DFT results

| Compound | Space group | System | Theory | Remark | Workfunction [eV] | expt. |
|---|---|---|---|---|---|---|
| ZrTiAs2 | P-3m1 | (11-20) surface, 7.4 Å film | HSE06 | - | 4.1 | - |
| tetragonal USbS | P4/nmm, No. 129 | (100) face, t_film = 10.0 Å | LDA | - | 4.1 | - |
| trigonal ordered YPt2In0.5Ga0.5 | P-3m1, No. 164 | (10-10) face, t_film = 7.7 Å | r2SCAN | - | 3.8 | - |
| orthorhombic ordered CrTeBr0.5I0.5 | Pmm2, No. 25 | sheet, 1-layer slab | HSE06+D3(BJ) | doubtful | 5.7 | - |
| tetragonal Al8Au | I4/mmm, No. 139 | (001) face, t_film = 8.0 Å | HSE03 | - | 4.5 | - |
| tetragonal Sn6Ru4Ce | I-42m, No. 121 | (100) face, t_film = 10.3 Å | PBEsol | - | 4.3 | - |
| tetragonal Ir2Zr2La | I4/mmm, No. 139 | (100) face, t_film = 4.5 Å | optB88-vdW | - | 3.5 | - |
| Rh2NbCa | - | (110) film, thickness ≈ 9 Å, indices referred to the ordered cell | HISS | - | 3.7 | - |
| orthorhombic NbTi2Ge6 | C222, No. 21 | (001) face, t_film = 20.2 Å | r2SCAN+D3(BJ) | - | 4.1 | - |
| GeSbTe3 | - | S-for-Te substitution (next to 1 Ge and 2 Sb) in a sheet, S doping level: 8.33% | r2SCAN | doubtful | 5.2 | - |
| tetragonal NiCuLaGe2 | P4/nmm, No. 129 | (100) face, t_film = 4.2 Å | vdW-DF2 | - | 3.3 | - |
| monoclinic Zn12CoMg | C2/m, No. 12 | (100) face, t_film = 10.4 Å | PBEsol | - | 4.3 | - |
| tetragonal Au8Ni | I4/mmm, No. 139 | (001) face, t_film = 4.0 Å | PBEsol+SOC | - | 5.5 | - |
| RhCo | P4/mmm | (110) surface, 9.2 Å film | BEEF-vdW | - | 4.9 | - |
| PdTe | R3m | (11-20) surface, 22.1 Å film | HSE06 | - | 5.0 | - |
| WNbS2Te2 | - | P-for-S substitution (next to 2 Nb and 1 W) in a sheet, substituted fraction x = 1/12 | PBEsol | doubtful: the cells may differ in a second way, such as a distortion that only some of them made, so their differences needn't come from the stated change | 4.9 | - |
| MgFeIr2 | Fm-3m | (110) surface, 6.4 Å film | r2SCAN | doubtful | 4.5 | - |
| full-Heusler SnNi2Hf | - | (110) face, t_film = 4.4 Å | r2SCAN+rVV10 | - | 4.3 | - |
| tetragonal Ga2CuLaMg | I-4m2, No. 119 | (100) face, t_film = 8.5 Å | r2SCAN | - | 3.1 | - |
| trigonal Mo5Ta | P-3m1, No. 164 | (11-20) face, t_film = 6.7 Å | r2SCAN | - | 4.7 | - |
| monoclinic WTi4 | P21/m, No. 11 | (010) face, t_film = 9.1 Å | r2SCAN | - | 4.4 | - |
| rhombohedral niobium(IV) sulfide (NbS2) | R3m, No. 160 | sheet, thickness of 2 layers | PBEsol | - | 5.4 | - |
| hexagonal hafnium(III) nitride (HfN) | P63/mmc, No. 194 | (10-10) face, t_film = 13.5 Å | HSE06 | - | 3.9 | HfN (Fm-3m): work function = 3.7 eV |
| hexagonal InVTiC | P63mc, No. 186 | (11-20) face, t_film = 7.6 Å | r2SCAN | - | 3.7 | - |
| PtPdSe4 | C2/m | sheet, 2 layers | rVV10 | - | 5.1 | - |
| tetragonal Bi2NiTi4 | I4/mcm, No. 140 | (100) face, t_film = 10.5 Å | PBEsol | - | 4.2 | - |
| ScGeTe | - | (100) film, about 10 Å thick (on the ordered crystal's own axes), with S for the outermost Te | PBEsol | - | 4.2 | - |
| cubic AlOs | Pm-3m, No. 221 | (110) face, t_film = 12.7 Å | r2SCAN | - | 4.9 | - |
| tetragonal CrHfN | P4/nmm, No. 129 | (100) face, t_film = 9.3 Å | PBEsol | doubtful | 3.8 | - |
| hexagonal GaNiPtSc | P63mc, No. 186 | (11-20) face, t_film = 10.4 Å | HSE06 | - | 4.2 | - |
| monoclinic CoMg4 | C2/c, No. 15 | (001) face, t_film = 7.8 Å | PBEsol | - | 3.4 | - |
| orthorhombic ordered MoSi1.5Ge0.5 | Amm2, No. 38 | (010) face, t_film = 4.6 Å | PBEsol | - | 4.3 | - |